## monoclinic calcium nickel fluoride (CaNiF4) in C2/c, no. 15
r²SCAN+U results
net magnetic moment μ: 0.33 Bohr magnetons per atom

## Sr3Au2Bi2 in C2/m
r²SCAN+rVV10 results
elastic modulus c44: 26.8 GPa
elastic modulus c55: 22.0 GPa
elastic modulus c66: 13.2 GPa
elastic modulus c15: 6.1 GPa
elastic modulus c25: 0.4 GPa
elastic modulus c35: 9.3 GPa

## cubic scandium hafnium nitride (ScHf6N8) in Fm-3m, no. 225
r2SCAN results
CIELAB lightness: 51
CIELAB a*: 15
color parameter b*: 19
metric chroma C*ab: 24

## monoclinic zirconium tantalum selenide (ZrTa2Se6) in C2/m, no. 12
r²SCAN+rVV10 results
absorption cross section per unit volume of a small sphere in water from 400 to 700 nm: 21 μm²/μm³
absorption cross section per unit volume of a small sphere in water from 700 to 1350 nm: 6.9 μm²/μm³

## monoclinic ordered K1.5Na0.5PaTe3 in C2/m, no. 12
r²SCAN+rVV10 results
formation energy from the elements: -1.25 eV atom⁻¹

## Sr5Au2In in I4/mcm
r2SCAN results
formation energy from the elements: -0.61 eV atom⁻¹

## TiCrIrGa in F-43m
r2SCAN results
volumetric mass density: 10.6 g/cc

## triclinic C8H8ClCuN2 in P-1, no. 2
r²SCAN+rVV10 results
calculated Eg^dir: 3.13 eV

## orthorhombic CaZn10In intermetallic in Pmmm, no. 47
r2SCAN results
real part of the dielectric function at 633 nm: -22
imaginary part of the dielectric function at 633 nm: 24

## rhombohedral sodium thallium strontium iodide (Na3Tl3SrI8) in R-3m, no. 166
r²SCAN+rVV10 results
mean Bader basin volume V_Bader of Na: 10.3 Å3
mean Bader basin volume V_Bader of Tl: 33.6 Å3
mean Bader basin volume V_Bader of Sr: 20.4 Å3
mean Bader basin volume V_Bader of I: 54.1 Å3

## tetragonal zinc indium aluminum sulfide (ZnInAlS4) in I-4, no. 82
r2SCAN results
electron effective mass m*: 0.29 m0

## monoclinic hafnium vanadium telluride (HfVTe4) in P2/m, no. 10
r²SCAN+rVV10 results
zz component of the Hf electric-field-gradient tensor in its principal axis system: -12.1 ×10²¹ V/m²
EFG asymmetry parameter η at the Hf site: 0.37
magnitude of the Hf quadrupole coupling constant: 985 MHz
highest-frequency Hf NQR line: 208 MHz
zz component of the V electric-field-gradient tensor in its principal axis system: 3.45 ×10²¹ V/m²
EFG asymmetry parameter η at the V site: 0.99

## trigonal potassium lithium cerium antimonide (KLi2CeSb2) in P-3m1, no. 164
r²SCAN+rVV10 results
volume per atom: 28.4 A^3/atom

## triclinic C16H12N2O4PbS in P-1, no. 2
r²SCAN+SOC results
energy separation of the spin-split valence bands: 0.00 meV
linear-in-k valence-band spin-splitting parameter: 0.00 eV Å
spin-orbit-induced spin splitting in the conduction band: 0.00 meV
spin-splitting parameter α of the conduction band: 0.00 eV Å

## PbFCl-type SrBrF
r2SCAN results
zz component of the Sr electric-field-gradient tensor in its principal axis system: 2.77 ×10²¹ V/m²
EFG asymmetry parameter η at the Sr site: 0.00
magnitude of the Sr quadrupole coupling constant: 20.4 MHz
highest-frequency Sr NQR line: 3.40 MHz
zz component of the Br electric-field-gradient tensor in its principal axis system: -2.87 ×10²¹ V/m²
EFG asymmetry parameter η at the Br site: 0.00

## monoclinic potassium indium protactinium chloride (KIn2PaCl8) in P2/m, no. 10
r²SCAN+rVV10 shifted to the HSE06 gap results
zero-frequency electronic refractive index: 1.92
ε_inf: 3.68
real refractive index (589 nm): 2.27
zero-frequency electronic birefringence Δn(0): 0.157
birefringence at 589 nm: 0.676
direct absorption onset at α = 1 μm⁻¹: 2.05 eV

## K3NaCe3S8 in R-3m
r²SCAN+rVV10 results
E_hull: 76 meV atom⁻¹
energy of cohesion: 4.59 eV atom⁻¹
volumetric mass density: 3.26 g/cc

## orthorhombic potassium iron chloride (KFeCl3) in Pnma, no. 62
HSE06 results
calculated Eg^dir: 3.96 eV

## monoclinic sodium samarium bismuth sulfide (Na3Sm2BiS6) in C2/m, no. 12
r2SCAN results
formation energy from the elements: -1.70 eV atom⁻¹

## C20H17ClN2O4 in P1
r²SCAN+rVV10 results
electron effective mass me* at 7° to [11−1]: 8.3 m0
electron effective mass me* at 13° to [111]: 40 m0

## orthorhombic scandium molybdenum ruthenium boride (Sc3Mo3Ru10B4) in Amm2, no. 38
r2SCAN results
density of states at the Fermi energy: 0.30 per eV per atom

## triclinic C20H16Br2 in P-1, no. 2
r²SCAN+rVV10 results
zz component of the Br electric-field-gradient tensor in its principal axis system: 69.9 ×10²¹ V/m²
EFG asymmetry parameter η at the Br site: 0.02
magnitude of the Br quadrupole coupling constant: 522 MHz
highest-frequency Br NQR line: 261 MHz

## triclinic Rb2Cu(H2P2O7)2·2H2O in P-1, no. 2
r²SCAN+U results
zz component of the Rb electric-field-gradient tensor in its principal axis system: -3.16 ×10²¹ V/m²
EFG asymmetry parameter η at the Rb site: 0.35
magnitude of the Rb quadrupole coupling constant: 10.2 MHz
highest-frequency Rb NQR line: 5.20 MHz
zz component of the Cu electric-field-gradient tensor in its principal axis system: -24.5 ×10²¹ V/m²
EFG asymmetry parameter η at the Cu site: 0.11

## Na3CrPu2Se6 in C2/m
r2SCAN results
effective density of states for holes at T = 300 K: 1.3e+19 per cm³
energy offset ΔE to the next same-spin valence band: 0.17 eV
absolute VBM↑–VBM↓ separation: 1.26 eV

## orthorhombic Zr3O3N2 in Cmc21, no. 36
r2SCAN results
E_hull: 67 meV atom⁻¹
energy of cohesion: 7.24 eV atom⁻¹
volumetric mass density: 5.05 g/cc

## monoclinic C4H10Cu2I2N2 in C2/c, no. 15
r²SCAN+rVV10 results
electron effective mass at 5° from the normal to the bc plane: 0.38 m0
me*[010]: 1.4 m0
effective mass of electrons at an angle of 5° to the crystallographic c axis: 1.6 m0

## tetragonal rhodium zinc germanide (Rh4ZnGe2) in P4/mmm, no. 123
r2SCAN results
ρ × λ (worst axis): 12.2 ×10⁻¹⁶ Ω m²

## triclinic C11H13NO3S in P-1, no. 2
r²SCAN+rVV10 results
electron effective mass m*: 8.50 m0

## orthorhombic CuAg2Zn3 intermetallic in Cmmm, no. 65
r2SCAN results
imaginary part of the interband dielectric function at 0.5 eV: 113
imaginary part of the interband dielectric function at 0.75 eV: 45
imaginary part of the interband dielectric function at 1 eV: 17
imaginary part of the interband dielectric function at 1.25 eV: 6.9
imaginary part of the interband dielectric function at 1.5 eV: 3.7
imaginary part of the interband dielectric function at 2 eV: 3.2

## trigonal TaNbCS2 in P3m1, no. 156
r²SCAN+rVV10 results
Ta 5d PDOS per atom integrated over occupied states: 3.7
Nb 4d PDOS per atom integrated over occupied states: 4.0
C 2p PDOS per atom integrated over occupied states: 3.3
normalized first moment of the occupied C 2p projected density of states about EF: -4.83 eV
S 3p PDOS per atom integrated over occupied states: 4.4
normalized first moment of the occupied S 3p projected density of states about EF: -3.52 eV

## tetragonal niobium cobalt gallium antimonide (Nb2Co2GaSb) in I-42d, no. 122
r²SCAN+SOC results
energy separation of the spin-split valence bands: 0.00 meV
spin-orbit-induced spin splitting in the conduction band: 0.00 meV

## monoclinic thallium uranium tin sulfide (Tl2USnS4) in P2/m, no. 10
r²SCAN+rVV10 results
volume per atom: 26.8 A^3/atom